In experiments on Fe4N (Pm-3m), the saturation moment per atom is 1.77 μB. When Fe$_4$N [P$\bar{4}$3m, cubic] is calculated with GGA-PBEsol, the net spin moment is 1.41 μB/atom.
We ran HSE03 on Co$_2$RuO$_4$ [Imma, orthorhombic] and found that its net spin moment is 0.39 μB/atom.
When CdCl2-type NiCl2 [R-3m] (-3% biaxial strain in the (0001) plane) is calculated with r2SCAN+rVV10, the net spin moment is 0.67 μB/atom.
When VWS3Te [P3m1] (on the lattice of TaWS3Te) is calculated with r²SCAN, the net spin moment is 0.19 μB/atom.
We ran GGA-PBEsol on Na4VSiF12 [R-3m] and found that its net spin moment is 0.06 μB/atom.
When CoZnO$_2$ [Cm, monoclinic] (-3% biaxial strain in the (001) plane, other dimensions held) is calculated with BLYP, the net spin moment is 0.75 μB/atom.
When FePtNi$_6$ [Cmcm, orthorhombic] is calculated with GGA-PBEsol, the net spin moment is 0.85 μB/atom.
We ran PW91 on BaCaRu$_2$O$_6$ [Imm2, orthorhombic] and found that its net spin moment is 0.35 μB/atom.